At the PBEsol+D3 level, InSb₃STe₅ in Cm shows a calculated smallest direct gap of 0.482 eV.